Simulation summary

CCSD(T)//ωB97X-D3(BJ) predicts that gaseous TiF2 (name: titanium difluoride) (remark: not checked against measurements; spin-contaminated) has an EA (vertical) of 1.06 eV. r²SCAN-D4//PBE0-D3(BJ) predicts that the gas-phase reaction Al(CH3CH2CH2CH2)(CH3)2 → AlH(CH3)2 + CH3CH2CHCH2 (remark: the same calculation in ωB97M-V missed its lab check) has a molar reaction enthalpy at 298 K of 120.9 kJ/mol. ωB97M-V//r²SCAN+rVV10 predicts that AlCl3 adsorbed on fluorinated hexagonal La2O3(0001), with 15.0 F per nm² (intact molecule, surface coverage 0.83 nm^-2) (remark: not checked against measurements; one of several forms of this termination; the surface is metastable, as it has a lower form; a bond of the surface opens) has an adsorption energy relative to ½ Al₂Cl₆ of -1.81 eV. DFT-r2SCAN predicts that wurtzite-type AlN with scandium substituted on 25% of the cation sites ((0001) film, equibiaxial strain +2%, one SQS realization, cell contents Al₃₆Sc₁₂N₄₈) (remark: not checked against measurements) has an a of 3.288 Å and a c of 4.902 Å. DFT-r2SCAN predicts that a Ga atom (neighbours O at 1.87, 1.87 and 1.89 Å; H at 1.54 Å; nearest metal In at 3.00 Å; 1.54 Å from the defect) at interstitial H (charge -1; as H on metal; nearest metals Ga at 1.5 Å, In at 2.3 Å, In at 2.9 Å, In at 3.1 Å and In at 3.3 Å) in amorphous mixed oxide of indium, gallium and zinc in the atomic proportions 2:1:1 (remark: such values missed their lab check; a learned potential made the glass; usually not the lowest form at this charge; includes a lasting rearrangement of the glass; the sign means little, as η is near 1) has a ⁷¹Ga quadrupolar coupling constant C_Q of 28.9 MHz and a quadrupole asymmetry parameter η of 0.97. r²SCAN + harmonic transition-state theory gives He hopping between interstitial positions in titanium silicide (TiSi₂) (No. 70) (parallel to [001], the direction of most rapid migration, axes a, b, c in order of increasing length) (remark: not checked against measurements; most of the impurity would be trapped at vacancies, so a measured diffusivity would be lower) a log10 diffusivity (m²/s, T = 100 °C) of -9.7, a log10 diffusivity (m²/s, T = 400 °C) of -8.2, a log10 diffusivity (m²/s, T = 800 °C) of -7.5, an activation energy for diffusion from the Arrhenius slope at 400 °C of 0.25 eV and a log₁₀[D₀/(m² s⁻¹)] at 400 °C of -6.3. DFT-HSE06 predicts that O-site F in amorphous In-Ga mixed oxide ([In]:[Ga] = 1:5) (O site originally coordinated by two Ga at 1.87 and 1.89 Å and one In at 2.13 Å) (remark: a learned potential made the glass; not checked against measurements; one site in one model) has a reaction energy ΔE for V_O (charge 0) + ½F₂ → filled site (charge +1) with EF at the conduction band minimum (negative if favourable) of -4.35 eV. transition-state theory on optB88-vdW//r²SCAN+rVV10 gives the reaction SiMe(NMe2)3 → SiMe(NMe2)2* + NMe2* (SiMe(NMe2)3 = tris(dimethylamino)(methyl)silane) on bare molybdenum(110) (lateral cell area 1.12 nm², under 10 Pa of gas) (remark: r2SCAN+rVV10 missed its lab check on sticking probabilities; the saddle may be that of another motion) a lg(r_net / s⁻¹) per site, competing pathways excluded, T = 150 °C of 4.3, a lg(r_net / s⁻¹) per site, competing pathways excluded, T = 250 °C of 4.2, a lg(r_net / s⁻¹) per site, competing pathways excluded, T = 350 °C of 4.2 and a lg(r_net / s⁻¹) per site, competing pathways excluded, T = 450 °C of 4.0. ωB97M(2)//PBE0-D3(BJ) gives the gas-phase reaction HfF4(NH3) → HfF4 + NH3 (remark: not checked against measurements) a bond dissociation enthalpy at 298 K of 100.8 kJ/mol. DFT-r2SCAN predicts that W hopping between interstitial positions in titanium nitride (TiN) (No. 225) has a net atomic charge of W from Bader analysis, lowest-energy state of 0.81 e, a W magnetic moment in the lowest-energy configuration of 0.0 μB, a relaxation volume in the lowest-energy state of 26.7 Å³, a shortest W-N distance in the lowest-energy state of 1.94 Å and a shortest W-Ti distance in the lowest-energy state of 2.16 Å. DFT-r2SCAN predicts that the O–O complex (Oᵢ–Oᵢ) in monoclinic HfO₂ (charge -2, C1 symmetry, atom: the other of the defect's two O, with 1 O and 4 Hf as neighbours) has a highest single-atom vibrational wavenumber with all other atoms frozen of 729 1/cm, an Einstein wavenumber along the intermediate principal axis (all other atoms fixed) of 594 1/cm and an Einstein-oscillator wavenumber ν̃_E for one atom vibrating along its axis of smallest force constant in an otherwise rigid lattice of 373 1/cm. LAK + Landauer transport predicts that interstitial hydrogen at an asymmetric 70° grain boundary in hexagonal close-packed ruthenium, boundary planes (10 6̄ 4̄ 1)/(8 6̄ 2̄ 9̄) (MLIP stability rank 2/112 (rank 1 most stable), solute coverage 0.99 atoms/nm²) (remark: the same calculation in r2SCAN missed its lab check on pure metals' clean boundaries) has a solute-induced increase in specific grain boundary resistance of 0 fΩ m², a specific resistance of 0.765 fΩ m², a ⟨R⟩ for electrons impinging from the (10 6̄ 4̄ 1) grain of 51.8 %, a ⟨R⟩ for electrons impinging from the (8 6̄ 2̄ 9̄) grain of 57.6 % and a specific Landauer conductance (per unit area) of 0.7151 ×10¹⁵ S/m².